Computed values

With r²SCAN, we obtain for Heusler InMgNi₂ (remark: not checked against measurements) a SF,open/SF,total of 80 % and a closed hole pockets, proportion of FS area of 20 %.

With r²SCAN, we obtain for C14 Laves phase LuOs₂ (remark: not checked against measurements) a SF,open/SF,total of 96 % and a closed hole pockets, proportion of FS area of 3 %.